DFT results

- CuGaSeS (I212121), Zr_Ga center: the study of a defect in HSE06 (with r2SCAN's lattice and size correction) HSE06 trap depth of the deepest defect level, relative to the nearest band edge 0.53 eV, E_C − E_D for Zr (HSE06) 0.53 eV
- SrNiF6 (R-3m): r2SCAN+U G 30 GPa, elastic modulus (E) 77 GPa
- UFeSi (Pnma): r2SCAN theoretical E_g 0.00 eV
- C14 Laves phase BaMg2(0001): r2SCAN specific surface energy 0.58 J/m²